DFT results

HSEsol predicts that a (010)-cut slab of LaCo2Zn5 (thickness ≈ 7 Å, indices referred to the ordered cell) (remark: doubtful) has a density of states within about 0.2 eV of the Fermi energy of 0.368 states/eV per atom.

optB88-vdW predicts that Hf6GaP2(10-10) (P-62m, no. 189) (6.2 Å thick film) has a density of states within about 0.2 eV of the Fermi energy of 1.341 states/eV per atom.

LDA predicts that the (10-10) surface of Ca3Mg4 (P63/m) (8.1 Å film) has a density of states within about 0.2 eV of the Fermi energy of 0.924 states/eV per atom.

LDA gives Rb3O4F (I4/mmm, no. 139) a density of states within about 0.2 eV of the Fermi energy of 1.288 states/eV per atom.

r²SCAN predicts that a (010) film of Mg2NiGa3 (about 8 Å thick (on the ordered crystal's own axes), with Li for the outermost Mg) (remark: doubtful) has a density of states within about 0.2 eV of the Fermi energy of 0.344 states/eV per atom.

r²SCAN gives Ni2Ag2In5Bi(11-20) (P3m1, no. 156) (6.8 Å thick film) a density of states within about 0.2 eV of the Fermi energy of 0.421 states/eV per atom.

OFR2 predicts that Ca2Zn3 (P4/mbm, no. 127) (remark: doubtful) has a density of states within about 0.2 eV of the Fermi energy of 0.638 states/eV per atom.

r²SCAN predicts that hcp Ag (P63/mmc, no. 194) has a density of states within about 0.2 eV of the Fermi energy of 0.273 states/eV per atom and an average electron speed at the Fermi level of 13.98 10⁵ m/s.

r2SCAN+SOC predicts that Ta3Mo(100) (I4/mmm, no. 139) (11.5 Å thick film) has a density of states within about 0.2 eV of the Fermi energy of 1.100 states/eV per atom.

r²SCAN predicts that TaRhGe(010) (Pnma, no. 62) (5.7 Å thick film) has a density of states within about 0.2 eV of the Fermi energy of 0.648 states/eV per atom.

LDA gives BaPdInSn2 (I4mm, no. 107) a density of states within about 0.2 eV of the Fermi energy of 0.380 states/eV per atom.

HSE12s predicts that TaW2Mo4(010) (Cm, no. 8) (7.9 Å thick film) has a density of states within about 0.2 eV of the Fermi energy of 0.742 states/eV per atom.

PBEsol gives Ca5Mg4Y(110) (P4/mmm, no. 123) (8.2 Å thick film) (remark: doubtful) a density of states within about 0.2 eV of the Fermi energy of 1.129 states/eV per atom.

PBEsol gives WRu2Zn(110) (Fm-3m, no. 225) (6.4 Å thick film) (remark: doubtful) a density of states within about 0.2 eV of the Fermi energy of 0.890 states/eV per atom.

HSE06 predicts that the (11-20) surface of HfTaNb (P3m1) (7.0 Å film) has a density of states within about 0.2 eV of the Fermi energy of 0.969 states/eV per atom.

r2SCAN+D3(BJ)-ATM predicts that Zr2Ag3(100) (P4/nmm, no. 129) (5.2 Å thick film) has a density of states within about 0.2 eV of the Fermi energy of 0.870 states/eV per atom.

BEEF-vdW gives the (101) surface of SrSc4Zn5 (P4/mmm) (10.0 Å film) a density of states within about 0.2 eV of the Fermi energy of 1.129 states/eV per atom.

LDA gives TiWGe4 (F222) a density of states within about 0.2 eV of the Fermi energy of 0.407 states/eV per atom.

r²SCAN gives TiNiGeSi(100) (Pmn21, no. 31) (3.8 Å thick film) a density of states within about 0.2 eV of the Fermi energy of 0.528 states/eV per atom.

BEEF-vdW gives Sr3Mg2Al4(010) (C2/m, no. 12) (9.6 Å thick film) a density of states within about 0.2 eV of the Fermi energy of 0.627 states/eV per atom.

LDA gives a (010)-cut slab of MnFe6Al5 (slab thickness ca. 12 Å, Miller indices {110} in the underlying cubic lattice, Mg substitution at the outermost Al positions) a density of states within about 0.2 eV of the Fermi energy of 1.043 states/eV per atom, a spin polarization near E_F of -0.90 % and a largest local magnetic moment (spin contribution) of 1.973 Bohr magnetons.

HSE06+D3(BJ) gives NiTeS (P3m1) a density of states within about 0.2 eV of the Fermi energy of 0.310 states/eV per atom and an average electron speed at the Fermi level of 5.986 10⁵ m/s.

PBEsol gives Co2Pt(110) (I4/mmm, no. 139) (3.7 Å thick film) a density of states within about 0.2 eV of the Fermi energy of 1.356 states/eV per atom, a spin polarization near E_F of -71.25 % and a largest local magnetic moment (spin contribution) of 1.966 Bohr magnetons.

r2SCAN+SOC gives Pd2AuBi4 (R-3m, no. 166) a density of states within about 0.2 eV of the Fermi energy of 0.380 states/eV per atom.